Computed values

* zinc-blende gallium arsenide [#216], Pd_Ga center, net magnetization 2 μB (q = +1), 3 μB (q = 0): DD-r2SCAN (remark: the spin is unsure; such values missed their lab check) 0 K emission peak width (FWHM) for capture of a CBM electron by the +1 charge state 0.09 eV
* cubic diamond (carbon), N_C–V_C complex, net magnetization 1 μB (q = 0), 2 μB (q = -1): HSE06 hybrid DFT (remark: may be a broken-symmetry spin state; such values missed their lab check) 0 K emission peak width (FWHM) for capture of a CBM electron by the 0 charge state 0.20 eV, emission FWHM at 0 K for hole capture in charge state -1 0.23 eV
* 4H-silicon carbide, Al_Si–Al_Si complex, on two quasi-cubic Si lattice sites, total spin moment 2 μB in the 0 charge state and 1 μB in the -1 charge state, a metastable rather than ground state in the -1 charge state: r2SCAN meta-GGA (remark: the spin is unsure; a lower electronic state was found; such values missed their lab check) 0 K emission peak width (FWHM) for capture of a CBM electron by the 0 charge state 0.25 eV
* α-germanium, C_Ge–N_Ge complex, total spin moment of 0 μB in the -1 charge state and 1 μB in the -2 charge state, with a metastable structure in the -1 charge state: HISS (remark: it has rearranged away from the named sites; one charge is never the lowest (negative U); such values missed their lab check) 0 K emission peak width (FWHM) for capture of a CBM electron by the -1 charge state 0.09 eV, emission FWHM at 0 K for hole capture in charge state -2 0.07 eV